Simulation summary

α-cristobalite SiO2(101) with 4.9 single silanols per nm², reaction O-SiMe2(NMe2)* + NH2 → O-SiMe(NMe2)(CH2)* + NH3 (hydrogen abstraction by a radical; following O-H* + SiMe2(NMe2)2 → O-SiMe2(NMe2)* + HNMe2; the grafted Si is bonded to one O of the surface), 1.63 nm² cell / r2SCAN+rVV10 (remark: not checked against measurements; depends on whether the radical takes a hydrogen bond) / activation barrier from the adsorbed state 0.36 eV / TS energy vs. separated reactants 0.15 eV / reverse barrier from the adsorbed products 0.57 eV